Simulation summary

PBE0-D3(BJ) predicts that the gas-phase reaction Co(CO)3(NO) → Co(CO)2(NO) + CO (remark: the same calculation in ωB97M-V missed its lab check) has a reaction enthalpy at 298 K of 143.3 kJ/mol and a reaction entropy at 298 K and 1 bar of 167 J/(mol K).
r²SCAN predicts that an O atom (bonded to 1 In, 1 Ga and 1 Zn; to 2 In, 1 Ga and 1 Zn without the defect; 2.92 Å from the defect) at an O vacancy (charge +2; the missing O was bonded to 1 In, 1 Ga and 1 Zn; nearest metals Zn at 2.3 Å, Zn at 2.8 Å, Ga at 3.0 Å, Ga at 3.0 Å and In at 3.2 Å) in melt-quenched amorphous InGaZnO<sub>4</sub> (quench rate 3 K/ps) (remark: not checked against measurements; a learned potential made the glass; without the cell's charged background, about 0.2 eV higher per unit of positive charge; with the core hole its sign may differ) has an initial-state O 1s binding-energy shift (relative to its element's mean in the defect-free film) of 0.04 eV and an initial-state O 1s binding-energy shift (relative to the same atom without the defect) of -0.34 eV.
ωB97M-V/C-PCM//B3LYP-D4 predicts that the cleavage of the Ga–O bond by NH<sub>3</sub> in water for the Ga(OH)<sub>2</sub>(H<sub>2</sub>O)-OGa(OH)<sub>2</sub>(H<sub>2</sub>O) cluster model of Ga<sub>2</sub>O<sub>3</sub> (3 added explicit waters, c(etchant) = 1 mol/L, via initial addition of the new group to the metal) (remark: this method missed its lab check; the metal has fewer neighbors than in many solids, so may react far more easily than its film; the metal may hold too few waters; ωB97M-V's barriers on metals are below measured ones; forms with a further bridge, which can be much lower, were left out) has a Gibbs energy barrier at 25 °C (largest rise from the reactants or any minimum reached first) of 40.4 kJ/mol and a log10 of the Eyring rate per bond in s⁻¹ (25 °C, 1 mol/L of etchant) of 5.7.
DLPNO-CCSD(T)/CBS//B3LYP-D4 plus ωB97M-V/SMD solvation predicts that the reaction HCl + Si(OH)<sub>3</sub>(OGe(OH)<sub>3</sub>) → Si(OH)<sub>4</sub> + GeCl(OH)<sub>3</sub> in aqueous solution (1 mol dm⁻³ in pure water, undissociated forms, no explicit solvent) (remark: checked against only a few measurements) has a Gibbs energy of reaction at 25 °C of -29.3 kJ/mol.
HSE predicts that missing oxygen atom in amorphous In-Ga-Zn oxide with In, Ga and Zn in the atomic ratio 2:3:1 (mean over sites, Fermi level at the conduction band minimum, against ½O<sub>2</sub>) (remark: a learned potential made the glass; not checked against measurements; some of its traps are shallow in r2SCAN, and may ionise in a larger cell) has a formation energy (charge 0) of 3.46 eV.
r2SCAN+rVV10 predicts that RuCp2 adsorbed on bare InP(110) (molecular adsorption, coverage 0.68 nm⁻²) has a deformation energy of the surface of 0.07 eV, a deformation energy of the adsorbate of 0.03 eV, an interaction energy of the deformed adsorbate and surface of -0.88 eV and a nonlocal dispersion term of the adsorption energy of -0.43 eV.
transition-state theory on ωB97M-V//r2SCAN+rVV10 gives the reaction SiH4(g) + H* → SiH3* + H2(g) (exchange with a surface group; the molecule's H atom bonds to the surface group's H atom, and the rest of the molecule stays on the surface) at a surface N atom on AlN(000-1) with adsorbed H (H coverage of 3/4 monolayer, surface supercell of 1.00 nm²) (remark: not checked against measurements) a log10 of the rate of crossing the barrier in s⁻¹ (from the gas at 1 Torr, per free site, 1100 °C) of 0.6, a log10 of the rate of crossing the barrier in s⁻¹ (from the gas at 1 Torr, per free site, 1350 °C) of 1.0, a log10 of the rate of crossing the barrier in s⁻¹ (from the gas at 1 Torr, per free site, 1600 °C) of 1.3 and a log10 of the rate constant of crossing the barrier in s⁻¹ (from the adsorbed state, 1100 °C) of 8.1.
RPBE//rev-vdW-DF2 gives Ti7Br16 (Pnnm) (remark: not checked against measurements; has imaginary modes; open d shells are described poorly without a U) a harmonic free energy of formation at 200 °C (from solid Ti and Br2 gas at 1 bar) of -0.814 eV/atom, a harmonic free energy of formation at 300 °C (from solid Ti and Br2 gas at 1 bar) of -0.757 eV/atom and a harmonic free energy of formation at 400 °C (from solid Ti and Br2 gas at 1 bar) of -0.700 eV/atom.